DFT results

V2Ga [I4/mmm] by GGA-PBEsol -> C13 115.2 GPa, C33 264.8 GPa, C44 119.2 GPa, Poisson's ratio (Voigt–Reuss–Hill average) 0.273, longitudinal sound velocity vl (polycrystalline) 6.483 km/s, shear sound speed (polycrystalline) 3.624 km/s
In3Ga2AsBi4 [R3m] by AM05 (remark: doubtful: it includes the strain energy of another functional's geometry) -> heat of formation 0.02 eV/atom